Q: What does r²SCAN give for a Ta-for-Sc substitution ($\mathrm{Ta_{Sc}}$) in zircon ScVO$_{4}$ (1 in 6)?
A: The lattice parameter a is 6.732 angstrom, the cell parameter along the c axis is 6.165 angstrom, the ⟨d⟩ from the doped site to its 8 NNs is 2.112 angstrom and the atomic volume change ΔΩ/Ω$_{0}$ is -0.647 %.

Q: What does GGA-PBEsol give for UPdSn (space group #194)?
A: The lattice parameter a is 4.912 angstrom and the cell parameter along the c axis is 5.671 angstrom.
Measurements on UPdSn (P63/mmc) find a = 4.608, c = 7.31 Å (CaIn2 type, X-ray diffraction).

Task: estimate the r²SCAN result for a Cr-for-Nb substitution ($\mathrm{Cr_{Nb}}$) in cubic pyrochlore Ca$_{2}$Nb$_{2}$O$_{7}$ (1 in 8).
Answer: lattice parameter a 10.37 angstrom, ⟨d⟩ from the doped site to its 6 NNs 1.879 angstrom and atomic volume change ΔΩ/Ω$_{0}$ -1.835 %

Task: estimate the HSE result for KAlC2O6 (space group R-3).
Answer: lattice parameter a 4.702 angstrom and cell parameter along the c axis 18.06 angstrom